DFT results

When a single Co adatom on S-covered Cu(100) (θ_S = 0.25 ML) is calculated with r2SCAN+rVV10 (remark: not checked against measurements; the added element's arrangement is assumed), the hopping diffusion barrier in the easiest direction is 0.896 eV.
We ran GGA-PBEsol on a single lead atom on the (0001) face of ruthenium (remark: the same calculation in r2SCAN+rVV10 missed its lab check on barriers) and found that its hopping diffusion barrier in the easiest direction is 0.050 eV.
When a single Al adatom on monolayer h-BN is calculated with rev-vdW-DF2 (remark: the same calculation in r2SCAN+rVV10 missed its lab check on barriers), the hopping diffusion barrier in the easiest direction is 0.031 eV.
When a single Zn adatom on monolayer 1T-SnS2 is calculated with rev-vdW-DF2 (remark: the same calculation in r2SCAN+rVV10 missed its lab check on barriers), the hopping diffusion barrier in the easiest direction is 0.838 eV.
We ran r2SCAN+rVV10 on an isolated Ge atom on Cl–Si(111) with one Cl bonded to every outermost Si atom (remark: this method missed its lab check on barriers; the adatom is metastable, as it's lower once it enters or rearranges the surface; it may sink or react before it hops; may depend on the cell and k-mesh) and found that its hopping diffusion barrier in the easiest direction is 0.517 eV.
When an adsorbed Co monomer on Ta(110) stretched biaxially by 1.5% is calculated with RPBE (remark: not checked against measurements; functionals disagree on its spin), the hopping diffusion barrier in the easiest direction is 0.531 eV.
We ran GGA-PBEsol on a single Mn adatom on Ir(100) (remark: the same calculation in r2SCAN+rVV10 missed its lab check on barriers) and found that its hopping diffusion barrier in the easiest direction is 0.838 eV.